Simulation summary

TaOBr2I (C2/m) was studied in rVV10, where its hole effective mass (harmonic mean over directions) equals 1.414 m0, its polycrystalline shear modulus in the Voigt-Reuss-Hill approximation equals 17.14 GPa, its polycrystalline Young's modulus (Hill) equals 42.96 GPa, its maximum zone-centre phonon frequency ω_max of the modelled cell equals 423.8 cm-1 and its ν_H equals 0.253.

Within HSE06+BSE, Ba3SiSe3SO (Cm, monoclinic) is found to have an index of refraction at 589 nm (excitons included) of 2.534.

Within DFT (PBEsol), β-nickel monoaluminide (+4.5% shear strain between [110] and [001]) is found to have a density of states N(E) averaged over approximately E_F ± 0.2 eV of 0.411 states/eV per atom, a ⟨v_F⟩ of 7.096 10⁵ m/s, an energy relative to the unstrained structure of 9.974 meV/atom and a shear stress component of 5.981 GPa.

BaSrBiVO6 (R3) was studied in PET-OMat-S (machine-learned potential), where its atomic volume equals 15 A^3/atom.

HgCd5Te6 (P31m, trigonal) was studied in DFT (PBEsol), where its longitudinal sound velocity v_l (polycrystalline) equals 3.102 km/s, its aggregate shear-wave velocity V_S equals 1.488 km/s and its Debye temperature from elastic constants equals 153.4 K.

Ti2Ru3Ga (P4/mmm) was studied in MACE-MPA-0 (machine-learned potential), where its elastic stiffness coefficient c44 equals 97.80 GPa, its ν_H equals 0.282, its longitudinal sound velocity v_l (polycrystalline) equals 6.392 km/s, its aggregate shear-wave velocity V_S equals 3.519 km/s and its Debye temperature from elastic constants equals 481.0 K.

Within HSE06 hybrid DFT, GeO2 (germania) (Ima2, orthorhombic) is found to have a density of 2.930 g/cm^3, a ⟨d_NN⟩ of 1.733 Å, an a-axis lattice constant of 10.84 Å, a cell parameter along the c axis of 5.165 Å and a Ge-site bond length averaged over the 4 nearest neighbours of 1.739 Å. Experimentally, GeO2 (tetragonal, P42/mnm) has a density of 6.3 g/cm³.

Within r2SCAN meta-GGA, GaB2N2P (I-4m2, tetragonal) (remark: doubtful) is found to have an electron effective mass m* of 0.47 m0.

Within HSE06 hybrid DFT, Zn3SSeTe (Imm2, orthorhombic) is found to have a calculated direct band gap of 2.118 eV.

Ge3Si2C (I-4m2) was studied in PET-OMAD-S (machine-learned potential), where its heat of formation equals 0.3 eV/atom.

AgF (silver(I) fluoride) (I4/mmm, tetragonal) (on the lattice of HgF) was studied in DFT-LDA, where its density of states N(E) averaged over approximately E_F ± 0.2 eV equals 0.699 states/eV per atom and its ⟨v_F⟩ equals 1.378 10⁵ m/s.

Within PET-MAD-S 1.6+D3(BJ) (machine-learned potential), TaMg2N3 (C2/m, monoclinic) is found to have an atomic volume of 10 A^3/atom.

AlNbO4 (aluminium niobate) (P2/c, monoclinic) was studied in DFT-LDA (remark: doubtful), where its hole effective mass (harmonic mean over directions) equals 1.959 m0.

Zn3Cd3S2Se4 (P3m1, trigonal) (+1.6% uniaxial strain along [1-100], other dimensions held) was studied in Stillinger-Weber (force field), where its lowest q = 0 optical phonon frequency ν_opt (minus sign if imaginary) equals 36.28 cm-1.

Within PET-OMat-S (machine-learned potential), CsCl-type rhodium aluminide (+2% uniaxial strain along [110]) is found to have an atomic volume of 14 A^3/atom.

Within DFT (PBEsol), Mn5Fe3N2 (I4/mmm) (remark: doubtful) is found to have a formation energy referenced to the Pm-3m phases of Mn4N and Fe4N of 17.18 meV/atom, a ν_H of 0.246, a longitudinal sound velocity v_l (polycrystalline) of 7.493 km/s, an aggregate shear-wave velocity V_S of 4.352 km/s and a Debye temperature from elastic constants of 670.6 K.

PbTi2Zr2Sb (I4mm, tetragonal) was studied in r2SCAN meta-GGA, where its lowest q = 0 optical phonon frequency ν_opt (minus sign if imaginary) equals 78.60 cm-1.

KMg4SbBi2 (P4/mmm, tetragonal) (+2.4% uniaxial strain along [001]) was studied in PET-OMAD-S (machine-learned potential) (remark: without LO-TO splitting), where its highest Γ-point phonon frequency equals 256 cm-1.

Ni2LaSi (R-3m, rhombohedral) was studied in r2SCAN meta-GGA (remark: without LO-TO splitting), where its highest Γ-point phonon frequency equals 371 cm-1.

MnCd2S3 (P6_3mc, hexagonal) (+3% biaxial strain in the (11-20) plane) was studied in HSE06 hybrid DFT (remark: not the ground state), where its largest local magnetic moment (spin contribution) equals 4.561 μ_B, its energy relative to the unstrained structure equals 11.81 meV/atom and its average of the two in-plane principal stresses (tension taken as positive) equals 2.611 GPa.

YSc2InN4 (P4/mmm) was studied in DFT (PBEsol), where its electron effective mass m* equals 0.09 m0.

AgPdTi6 (Pm-3, cubic) was studied in PET-OMAD-S (machine-learned potential), where its longitudinal sound velocity v_l (polycrystalline) equals 5.545 km/s, its aggregate shear-wave velocity V_S equals 2.942 km/s and its Debye temperature from elastic constants equals 389.2 K.

W3Ti5 (Cmmm, orthorhombic) was studied in HSEsol, where its density of states N(E) averaged over approximately E_F ± 0.2 eV equals 0.790 states/eV per atom.

PdHfGe2 (P4/mmm, tetragonal) was studied in HSE06 hybrid DFT, where its density of states N(E) averaged over approximately E_F ± 0.2 eV equals 0.439 states/eV per atom, its ⟨v_F⟩ equals 6.239 10⁵ m/s, its elastic stiffness coefficient c11 equals 147.4 GPa, its elastic stiffness coefficient c12 equals 149.3 GPa, its elastic stiffness coefficient c13 equals 107.6 GPa and its elastic stiffness coefficient c33 equals 194.8 GPa.